- Al2CuPdZr2 (space group C2/m): HSE06 cell volume per atom 16.8 Å³ per atom
- BrDyS (space group Pmmn): rVV10 total magnetic moment per atom 1.67 μB/atom